DFT results

At the r2SCAN+rVV10 level, C6H12N5NaO5 (space group P-1, no. 2) shows a number of electrons in occupied 1s states per H atom of 0.5 and a centroid of the occupied H 1s PDOS (E_VBM = 0) of -6.65 eV.
At the r2SCAN level, PdAu14In (space group Amm2, no. 38) shows a number of electrons in occupied 4d states per Pd atom of 9.4, an occupied Pd 4d band center relative to the Fermi level of -2.48 eV, a number of electrons in occupied 5d states per Au atom of 9.8, an occupied Au 5d band center relative to the Fermi level of -4.39 eV, a number of electrons in occupied 5s states per In atom of 1.3 and an occupied In 5s band center relative to the Fermi level of -6.24 eV.
According to r2SCAN, PbGaNbO5 (space group C2/c, no. 15) has a number of electrons in occupied 6s states per Pb atom of 1.9, a centroid of the occupied Pb 6s PDOS (E_VBM = 0) of -5.54 eV, a number of electrons in occupied 6p states per Pb atom of 0.8, a centroid of the occupied Pb 6p PDOS (E_VBM = 0) of -3.43 eV, a number of electrons in occupied 4s states per Ga atom of 0.5 and a centroid of the occupied Ga 4s PDOS (E_VBM = 0) of -6.24 eV.
According to r2SCAN, Ca2YInO (space group P4/mmm, no. 123) has a number of electrons in occupied 2p states per O atom of 5.2 and an occupied O 2p band center relative to the Fermi level of -5.65 eV.
At the r2SCAN level, ZrTi2AuO (space group P4/mmm, no. 123) shows a number of electrons in occupied 4d states per Zr atom of 3.0, an occupied Zr 4d band center relative to the Fermi level of -2.60 eV, a number of electrons in occupied 3d states per Ti atom of 2.8, an occupied Ti 3d band center relative to the Fermi level of -1.72 eV, a number of electrons in occupied 5d states per Au atom of 9.5 and an occupied Au 5d band center relative to the Fermi level of -5.28 eV.
At the r2SCAN level, Cu7Ag (space group C2/m) shows a number of electrons in occupied 3d states per Cu atom of 9.8, an occupied Cu 3d band center relative to the Fermi level of -2.91 eV, a number of electrons in occupied 4d states per Ag atom of 9.8 and an occupied Ag 4d band center relative to the Fermi level of -5.40 eV.
According to r2SCAN, Y3Cu2Sn4 (space group C2/m, no. 12) has a number of electrons in occupied 4d states per Y atom of 2.1, an occupied Y 4d band center relative to the Fermi level of -2.20 eV, a number of electrons in occupied 3d states per Cu atom of 9.7, an occupied Cu 3d band center relative to the Fermi level of -3.42 eV, a number of electrons in occupied 5s states per Sn atom of 1.3 and an occupied Sn 5s band center relative to the Fermi level of -8.01 eV.
At the r2SCAN+rVV10 level, La2PTe (space group R-3m, no. 166) shows a number of electrons in occupied 5d states per La atom of 2.0, a number of electrons in occupied 4f states per La atom of 0.2, an occupied La 4f band center relative to the Fermi level of -2.30 eV, a number of electrons in occupied 3p states per P atom of 3.8, an occupied P 3p band center relative to the Fermi level of -2.62 eV and a number of electrons in occupied 5s states per Te atom of 1.6.
At the r2SCAN level, Pd8Au2In (space group C2/m, no. 12) shows a number of electrons in occupied 5p states per In atom of 1.9 and an occupied In 5p band center relative to the Fermi level of -3.62 eV.
According to r2SCAN+rVV10, Rb3Sb2OCl10 (space group I4/mmm, no. 139) has a number of electrons in occupied 4p states per Rb atom of 6.0, an occupied Rb 4p band center relative to the Fermi level of -10.36 eV, a number of electrons in occupied 5s states per Sb atom of 1.3, an occupied Sb 5s band center relative to the Fermi level of -9.97 eV, a number of electrons in occupied 5p states per Sb atom of 1.4 and an occupied Sb 5p band center relative to the Fermi level of -5.78 eV.
At the r2SCAN+rVV10 level, FrK2Au3Sb2 (space group R-3m) shows a number of electrons in occupied 3p states per K atom of 6.0, a centroid of the occupied K 3p PDOS (E_VBM = 0) of -14.64 eV, a number of electrons in occupied 5d states per Au atom of 9.8, a centroid of the occupied Au 5d PDOS (E_VBM = 0) of -3.61 eV, a number of electrons in occupied 5s states per Sb atom of 1.7 and a centroid of the occupied Sb 5s PDOS (E_VBM = 0) of -8.66 eV.
At the r2SCAN level, Pd5ZnIn2 (space group Pbam, no. 55) shows a number of electrons in occupied 5p states per In atom of 2.0 and an occupied In 5p band center relative to the Fermi level of -3.93 eV.
At the r2SCAN level, Ba2Zn5In (space group Cmcm, no. 63) shows a number of electrons in occupied 5p states per Ba atom of 6.0, an occupied Ba 5p band center relative to the Fermi level of -13.67 eV, a number of electrons in occupied 3d states per Zn atom of 10, an occupied Zn 3d band center relative to the Fermi level of -7.34 eV, a number of electrons in occupied 5s states per In atom of 1.7 and an occupied In 5s band center relative to the Fermi level of -5.25 eV.
At the r2SCAN+rVV10 level, Cs5NbO4F2 (space group Amm2, no. 38) shows a number of electrons in occupied 2p states per F atom of 5.8 and a centroid of the occupied F 2p PDOS (E_VBM = 0) of -1.71 eV.
At the r2SCAN+rVV10 level, C15H15N3O5Zn (space group P-1, no. 2) shows a number of electrons in occupied 2p states per N atom of 3.7, a centroid of the occupied N 2p PDOS (E_VBM = 0) of -4.89 eV, a number of electrons in occupied 1s states per H atom of 0.7, a centroid of the occupied H 1s PDOS (E_VBM = 0) of -5.47 eV, a number of electrons in occupied 3d states per Zn atom of 10 and a centroid of the occupied Zn 3d PDOS (E_VBM = 0) of -4.08 eV.
At the r2SCAN level, KCuSe (space group P6_3/mmc, no. 194) shows a number of electrons in occupied 3p states per K atom of 6.0, a centroid of the occupied K 3p PDOS (E_VBM = 0) of -14.92 eV, a number of electrons in occupied 3d states per Cu atom of 9.8, a centroid of the occupied Cu 3d PDOS (E_VBM = 0) of -2.41 eV, a number of electrons in occupied 4p states per Se atom of 5.1 and a centroid of the occupied Se 4p PDOS (E_VBM = 0) of -3.59 eV.